DFT results

According to r2SCAN+rVV10, the (10-11) surface of CsNdSe2 (space group R-3m) has an E_surf of 0.6 J m⁻².